reaction Ti(CH3CH(CH3)OH)(CH3CH(CH3)O)(NH2)* → Ti(CH3CH(CH3)O)(NH2)* + CH3CH(CH3)OH* on N/Ti-terminated TiN(100)
functional: r2SCAN+rVV10//rev-vdW-DF2
remark: this method puts whole depositions too far uphill
reaction energy with each species adsorbed separately: 0.05 eV

180° domain boundary on (101̄0) in wurtzite Al₀.₆₆₇Sc₀.₁₆₇Ga₀.₁₆₇N, IDB* zigzag wall, one random alloy configuration, 216-site supercell
functional: r2SCAN+rVV10
a_single-domain: 3.189 Å
single-domain lattice constant c: 5.047 Å

gas-phase dissociative ionization e⁻ + HfMeF → HfF⁺ + CH3 + 2 e⁻
functional: CCSD(T)//ωB97X-D3(BJ)
remark: not checked against measurements; the spin-orbit correction may lower a closed shell slightly too much
thermodynamic energy threshold E_thr at 0 K: 10.15 eV

alpha-quartz SiO2 (space group P3221), C on Si's site next to interstitial Cu, charge 0, spin 1/2, about C2 symmetry, nucleus: O with 2 Si at 1.61 Å, 3.14 Å from the atom with the most spin, mean of 2 alike
functional: HSE06
¹⁷O HFC principal value Aii (lowest in magnitude): -0.39 MHz
intermediate-magnitude principal value of the ¹⁷O hyperfine tensor: -0.43 MHz
¹⁷O principal hyperfine coupling constant (largest in magnitude): -2.11 MHz
core-polarization contribution to the ¹⁷O isotropic hyperfine coupling constant: 0.23 MHz

O at a subsurface interstitial site of Cu(100), 1.7 O/nm², most stable site at depth ≤ 2.15 Å
functional: rev-vdW-DF2
smallest of the three oxygen vibration frequencies in the rigid-lattice approximation: 283 1/cm
O local vibrational mode (LVM) frequency, middle of three, host frozen: 413 1/cm
highest of the three vibrational frequencies of O (host atoms fixed): 416 1/cm

InGaZnO₄ in the amorphous state, Zn atom (bonded to 4 O; 3.31 Å from the defect) at an O vacancy (charge 0; the missing O was bonded to 2 Ga and 1 Zn; nearest metals In at 2.1 Å, Zn at 2.1 Å, Ga at 2.2 Å, Ga at 2.9 Å and In at 3.2 Å)
functional: r²SCAN
remark: not checked against measurements; a learned potential made the glass; with the core hole its sign may differ
initial-state zinc 1s core-electron binding energy minus its mean value in the film without defects: 0.10 eV
initial-state contribution to the Zn 1s binding energy shift, referenced to the same atom with no defect present: 0.14 eV

ferroelectric o-phase (Pca21) Hf₀.₅Zr₀.₅O₂ (001) layer between two grounded C-terminated TiC (111) contacts, 8 cation planes thick, ordered alloy, rock-salt TiC strained to fit the film, single domain, polarization counted from cubic fluorite, planes counted from the interface that the polarization points away from
functional: r2SCAN+rVV10
remark: not checked against measurements; an electrode reconstructed; an interface reacted
average Bader charge of the cations in cation plane 1: 2.54 e
average Bader charge of the cations in cation plane 2: 2.67 e
average Bader charge of the cations in cation plane 3: 2.67 e
average Bader charge of the cations in cation plane 4: 2.67 e
average Bader charge of the cations in cation plane 5: 2.67 e
average Bader charge of the cations in cation plane 6: 2.67 e

a-In–Ga–Zn–O with cation ratio In:Ga:Zn = 3:1:2, O atom (bonded to 2 In and 1 Ga; 3.36 Å from the defect) at interstitial H (charge -1; as a hydroxyl; nearest metals Ga at 2.4 Å, In at 2.6 Å, In at 2.7 Å, Zn at 3.3 Å and In at 3.6 Å)
functional: HSE06 on r2SCAN geometries
remark: such values missed their lab check; a learned potential made the glass; it may ionize in a larger cell; metals trap two of the electrons, and in HSE06 such forms are almost never as stable as charge +1
C_Q (e²qQ/h) of ¹⁷O: -4.83 MHz

hexagonal Ru (space group P6₃/mmc), (21̄1̄0) face, vicinal, unreconstructed, terrace plane: (101̄0), terrace termination: short d12, edge termination: lowest PBEsol energy, min. CN: 7 (Ru)
functional: RPBE on rescaled PBEsol geometries
remark: not checked against measurements
work function φ: 4.24 eV
experiment: Ru (hcp, P63/mmc): work function = 4.71 eV (298 K)

nitrogen incorporated in place of oxygen in an amorphous oxide of In, Ga and Zn in the atomic ratio 1:4:1, relative to half a molecule each of N₂ and O₂, electron chemical potential at the CBM, O site with original nearest neighbours Ga at 1.82, 1.83 Å and Zn at 2.02 Å
functional: r²SCAN
remark: a learned potential made the glass; not checked against measurements, and a related check on crystals missed; one site in one model; includes a lasting rearrangement of the glass
defect formation energy E^f[X^q] for q = +1: 5.45 eV

gas-phase reaction BiH2(OiPr) → BiH2(OH) + propene
functional: transition-state theory on ωB97M-V//PBE0-D3(BJ)
remark: not checked against measurements
common logarithm of the unimolecular rate coefficient in the high-pressure limit (s⁻¹), 200 °C: -14.2
common logarithm of the unimolecular rate coefficient in the high-pressure limit (s⁻¹), 300 °C: -9.3
common logarithm of the unimolecular rate coefficient in the high-pressure limit (s⁻¹), 400 °C: -5.8

the first transition state in the aqueous cleavage of the Si-O bond of Si(OH)2F-OSiH3 (a cluster model of SiO2) by HF2⁻, 3 further explicit waters, etchant at 1 mol/L, associative path; at this point: Si-F forms
functional: ωB97M-V/SMD//B3LYP-D4
Wiberg bond index of the Si–O bond to the leaving group: 0.71
central Si atomic charge (IAO): 1.96 e
IAO charge on the leaving O: -1.02 e
Wiberg bond index of the forming Si–F bond: 0.18

adsorbed CH₃ on unpassivated Ge(100) with a p(2×2) buckled-dimer reconstruction, coverage 0.78 × 10¹⁴ cm⁻², molecular state
functional: RPBE-D3//r2SCAN+rVV10
remark: the same calculation in r2SCAN+rVV10 missed its lab check
E_ads (negative for stable adsorption): -2.15 eV

Ga₂O₃ in the amorphous state, O atom (bonded to 3 Ga at 1.80 to 1.92 Å) (the higher in coupling of 2 such), pristine structure from quench run 2
functional: r²SCAN
remark: such values missed their lab check; a learned potential made the glass
C_Q (e²qQ/h) of ¹⁷O: 4.93 MHz
electric field gradient asymmetry parameter: 0.54

bare RuAl(110) surface, surface Ru atom (bonded to 6 Al and 4 Ru, and to 2 Cl of the adsorbate; 0.2 Å above the adsorbate-free surface's top heavy atom) beside reacted SOCl2 (split into OS (on Al and Ru) and 2 × Cl (on Al and Ru)), coverage 1.00 × 10¹⁴ cm⁻²
functional: PBEsol ΔSCF on r2SCAN+rVV10 geometries
remark: its lab check passed, but had no case like this; other products may be lower
Ru 3d5/2 BE shift from the substrate signal: 0.17 eV

gas-to-solid reaction forming one MoSi₂(s) from MoCl₅(g) and 13/4 SiH₄(g), with 5/4 SiCl₄(g) and 13/2 H₂(g) as by-products
functional: RPBE//rev-vdW-DF2
remark: this method missed its lab check, putting depositions too far uphill
ΔE_rxn (electronic): -4.35 eV
ΔG at 200 °C with each gas at 1 bar: -6.00 eV
ΔG at 300 °C with each gas at 1 bar: -6.30 eV
ΔG at 400 °C with each gas at 1 bar: -6.62 eV

wurtzite GaN, gallium-site palladium (Pd_{Ga}), total spin moment of 3 μB in the 0 charge state and 2 μB in the -1 charge state
functional: r²SCAN
ΔQ in the one-dimensional configuration coordinate diagram (0/-1): 1.45 amu^½ Å
largest atomic displacement between the 0 and -1 charge states: 0.17 Å

gas-phase dissociative electron attachment e⁻ + ZnEt(NiPr2) → ZnEt + NiPr2⁻
functional: ωB97M-V//ωB97X-D3(BJ)
remark: not checked against measurements
thermodynamic energy threshold E_thr at 0 K: 2.33 eV

the reaction H2* → 2 H* on Rh(111) precovered with 2.5 acac per nm², 1.57 nm² cell, acac: acetylacetonate
functional: RPBE//rev-vdW-DF2
energy barrier for the surface reaction from the adsorbed initial state: 0.05 eV
reverse barrier height, Eb,rev, from products at infinite separation on the surface: 0.66 eV
saddle-point energy with respect to the gaseous reactant: 0.02 eV

bare monoclinic HfO2(001), ordered monolayer of the amine C4H11N (R-NH2 → RNH2*, R = butyl)
functional: r2SCAN+rVV10 on rev-vdW-DF2 geometries
remark: this kind of calculation missed its lab check; at one density or more, includes a rearrangement of the surface
most favorable packing density by energy per molecule (2.53 or 3.79): 2.53 molecules/nm²

free pair of neutral fluorine and chromium atoms, most stable electronic state found, E = 0 for the dissociated atoms
functional: scalar-relativistic ωB97M-V
remark: not checked against measurements
V(r = 1.5 Å): -3.396 eV

the reaction cyclo[C(CH2CH3)CH2CH2CHCHCH]* → cyclo[C(CH2CH3)CH2CHCHCHCH]* + H* on Mo(111)
functional: r2SCAN+rVV10//rev-vdW-DF2
remark: the same calculation in rev-vdW-DF2 missed its lab check
energy barrier for the surface reaction from the adsorbed initial state: 0.31 eV
saddle-point energy with respect to the gaseous reactant: -2.60 eV

α-Al₂O₃(0001) hydroxylated to 15.3 bridge-bonded OH per nm², ordered monolayer of the silanetriol C2H8O3Si (O-H* + R-Si(OH)3 → O-Si(OH)2R* + H2O, R = ethyl), 1-molecule cell, 5.11 molecules/nm²
functional: optB88-vdW on rev-vdW-DF2 geometries
remark: this kind of calculation missed its lab check; such changes were mostly too negative; the silanes aren't cross-linked
coating-induced work function change Δφ from the vacuum level shift under flat-band conditions: 0.99 eV

a-Si₃N₄ surface at coverages of 4.3 nm⁻² for NH₂ and 4.3 nm⁻² for NH, surface N atom (bonded to Si, and to Mo of the adsorbate; 0.6 Å below the adsorbate-free surface's top heavy atom) beside reacted MoF6 (split into F5Mo (on N) and F (on Si)), coverage 0.86 × 10¹⁴ cm⁻²
functional: r2SCAN+rVV10
remark: one small patch, and a learned potential made the glass; the surface is metastable, as it has a lower form; other products may be lower
N–Si bond length: 1.72 Å
distance from surface N to the bonded Mo atom of the adsorbate: 1.77 Å

Si-I, zirconium in an interstitial position (Zrᵢ), charge 0, spin 1, about C3v symmetry, nucleus: Zr with 10 Si at 2.48 to 2.83 Å, part of the defect and with the most spin
functional: r2SCAN on HSE06 geometries
remark: the ground state is unsure; not fully relaxed
local spin population from Voronoi analysis: 0.529 electrons

BCl₃ on the bare (001) surface of TiSi₂ in the C54 structure, coverage 0.64 × 10¹⁴ cm⁻², molecular state
functional: optB88-vdW
remark: the thin slab distorts; the surface is metastable, as it has a lower form
shortest Cl_ads–Ti_surf bond distance: 2.64 Å

[NbO(H₃SiO₄)(OH)₂(H₂O)₂] in aqueous solution, distorted octahedral, singlet, ligand bound by 1 O, protonated at O ×3; ligand, in any protonation state: silicate
functional: ωB97M-V/SMD//B3LYP-D4 with no outer waters
HOMO level: -10.960 eV
energy of the lowest unoccupied molecular orbital (which may be diffuse): 0.528 eV
solvation energy from a continuum solvent model: -171.5 kJ mol⁻¹
electric dipole moment: 14.99 D

C (space group Fd-3m), interstitial Cl, charge +1, no free-carrier scattering, 1e20 defects/cm³
functional: PBEsol (partly with r2SCAN force constants) + T-matrix and Boltzmann transport
remark: the same calculation in r2SCAN missed its lab check on dopants that give free carriers; from a small supercell, whose images affect the defect strongly
average phonon-defect scattering rate at 4 THz due to force-constant changes only: 1.2 ns⁻¹
average phonon-defect scattering rate at 6 THz due to force-constant changes only: 9.8 ns⁻¹
average phonon-defect scattering rate at 8 THz due to force-constant changes only: 90 ns⁻¹
average phonon-defect scattering rate at 12 THz due to force-constant changes only: 90 ns⁻¹
average phonon-defect scattering rate at 16 THz due to force-constant changes only: 130 ns⁻¹
average phonon-defect scattering rate at 24 THz due to force-constant changes only: 180 ns⁻¹

the reaction CH3CH(CH3)OH* → CH3C(CH3)OH* + H* on Co(0001)
functional: RPBE//rev-vdW-DF2
remark: not checked against measurements
reaction energy with each species adsorbed separately: 0.75 eV

amorphous ternary oxide containing indium and gallium in a mole ratio of 2 to 1, O atom (bonded to 2 In and 1 Ga at 1.83 to 2.13 Å), pristine structure from quench run 1
functional: r2SCAN with semicore states
remark: such values missed their lab check; a learned potential made the glass
C_Q (e²qQ/h) of ¹⁷O: 5.18 MHz

a-In–Ga–Zn–O with cation ratio In:Ga:Zn = 1:3:2, Ga atom (bonded to 5 O; to 4 O without the defect; 3.90 Å from the defect) at an O vacancy holding one H (charge +1; as H on metal; the missing O was bonded to 3 Ga; nearest metals Ga at 1.7 Å, Ga at 2.0 Å, Ga at 2.2 Å, Ga at 3.5 Å and Ga at 3.5 Å)
functional: r²SCAN
remark: not checked against measurements; a learned potential made the glass; without the cell's charged background, about 0.2 eV higher per unit of positive charge; with the core hole its sign may differ
initial-state gallium 1s core-electron binding energy minus its mean value in the film without defects: 0.54 eV
initial-state contribution to the Ga 1s binding energy shift, referenced to the same atom with no defect present: 0.55 eV

aqueous [MoOF(OH)3]⁻, square pyramidal, doublet
functional: ωB97M-V/SMD//B3LYP-D4 with 12 explicit outer waters
total IAO charge of the explicit outer hydration shell: -0.24 e